According to revPBE, a neutral Sc-on-In antisite in Sc2InN3 (Immm) (30-atom cell, from the pure elements) (remark: doubtful: it includes the strain energy of another functional's geometry) has an E_f of -4.77 eV.
At the GGA-PBEsol level, W₂NbTa₃C₆ (P6̄2m) shows a formation energy from the elements of -0.23 eV atom⁻¹.
Measurements on In2O3 (Ia-3) find an electron affinity of 4.45 eV. At the GGA-PBE level, rh-indium oxide(0001) surface (4.9 Å film) shows a conduction band minimum below the vacuum level of 4.42 eV.
Experimentally, ZrN (Fm-3m) has a work function of 3.9 eV. According to optB88-vdW, the (001) surface of rock-salt ZrN (Fm-3m) (11.5 Å film) has a work function of 2.69 eV.
According to PBE+D3(BJ), an atomically thin sheet of niobium diselenide (P6₃/mmc) (3 layers) has a cleavage energy Ecl of 0.59 J/m2.
According to optB86b-vdW, SnTiS₂Se₂ (P2/m) has a calculated band-gap energy of 0.00 eV.
At the PBE+D3(BJ) level, an atomically thin sheet of MoWSSe₃ (Cm) (2 layers) shows an average distance from each atom to its closest neighbor of 2.469 Å, a thickness d from the bottommost to the topmost atom of 9.710 Å and an average interlayer spacing of 6.304 Å.
At the r²SCAN level, an atomically thin sheet of MoWS₃Se (Cm) (1 layer) (remark: doubtful) shows an ionization potential (IP) of 6.06 eV.
At the SevenNet-l3i5 (machine-learned potential) level, Cd₄S₃O (P4̄3m) shows a formation energy from the elements of -0.70 eV atom⁻¹.
At the r²SCAN level, AlGaInLuO₆ (Cm) (remark: doubtful: it includes the strain energy of another functional's geometry) shows a formation energy from the elements of -2.72 eV atom⁻¹.
At the MACE-MPA-0 (machine-learned potential) level, YCoNi4 (Cmmm) shows a formation energy from the elements of -0.26 eV atom⁻¹.
At the HSE level, the Pb_In defect in a sheet of GaInSSe (1 in 9) (remark: doubtful: the step to a band edge, which was taken from another method's bands, may not hold here) shows a conduction band minimum below the vacuum level of 4.28 eV.
According to PBE0, ZnK₄P₂ (R3̄m) (under +1% of biaxial strain in the (0001) plane) has a calculated largest Eg near the Fermi energy of 2.450 eV and a calculated energy gap between occupied and unoccupied states of 2.450 eV.
At the r2SCAN+rVV10 level, titanium arsenide(112̄0) surface (P6₃/mmc) (7.3 Å film) shows a DOS within ~0.2 eV of EF of 0.795 states/eV per atom.
Experiment gives CuGaTe2 (I-42d) a formation enthalpy of -168.2 kJ/mol. At the GGA-PBEsol level, copper gallium telluride (R3̄m) shows a formation energy from the elements of -0.06 eV atom⁻¹.
At the r²SCAN level, Mo₃WTa₂(010) surface (Amm2) (4.6 Å film) (remark: doubtful) shows a DOS within ~0.2 eV of EF of 1.180 states/eV per atom.
At the GGA-PBE level, Ga₂NAs(112̄0) surface (P3m1) (7.1 Å film) shows a conduction band minimum below the vacuum level of 4.22 eV.
At the WC level, Pt₃SrBa₂Sb₃ (R32) shows a DOS within ~0.4 eV of EF of 0.549 states/eV per atom.
According to GGA-PBE, rock-salt scandium monosulfide(110) surface (Fm3̄m) (3.6 Å film) (remark: doubtful: it includes the strain energy of another functional's geometry) has a surface energy per unit area of 0.96 J/m2.
According to r2SCAN+rVV10, the neutral Cᵢ defect in AlCo₂Fe₃ (P4/mmm) (24-atom cell, from the pure elements) (remark: doubtful: it includes the strain energy of another functional's geometry) has an E_f of 1.75 eV.
According to GGA-PBEsol, RuCo2IrSi8 (Cmmm) has a volumetric mass density of 6.434 g cm⁻³, an average distance from each atom to its closest neighbor of 2.322 Å, a lattice parameter a of 7.547 Å, a unit-cell parameter b of 11.53 Å, a length of lattice vector c of 3.771 Å and an average distance d_avg from Co to the 8 nearest atoms of 2.298 Å.
At the r²SCAN level, VTiGe₄(110) surface (F222) (4.2 Å film) shows an average distance from each atom to its closest neighbor of 2.566 Å, a distance between the top and bottom atomic planes of the slab of 3.029 Å and a closest atom–atom distance of 2.519 Å.
According to PBE+D3, the (010) surface of Rb2S (Pnma) (10.1 Å film) has an ionization potential (IP) of 2.31 eV.
According to LDA, a neutral Al vacancy in InAlSb2 (P-4m2) (32-atom cell, from the pure elements) has an E_f of 1.90 eV.